{"compound": "tetragonal Co4PdPt3", "space_group": "P4mm, No. 99", "method": "LDA", "magnetic moment [Bohr magnetons per atom]": 1.0}
{"compound": "rhombohedral CsNbO3", "space_group": "R3m, No. 160", "method": "MN15", "calculated Eg (direct) [eV]": 6.852}